DFT results

According to HSE06 hybrid DFT, Si_C near the 4H-SiC(11̄00)/SiO₂ interface (4H-SiC side of interface 2, depth 1.0 Å, site with 4 Si neighbors) (remark: one site in one model; this method missed its lab check) has a vertical +1 → 0 trap level referenced to the VBM of 4H-SiC of 0.93 eV, a structural relaxation energy after vertical charging, q = +1 to q = 0 of 0.49 eV, a vertical 0 → +1 trap level referenced to the VBM of 4H-SiC of 0.03 eV, a structural relaxation energy after vertical charging, q = 0 to q = +1 of 0.40 eV and a configuration-coordinate difference ΔQ between the +1 and 0 charge states of 1.0 amu^½ Å.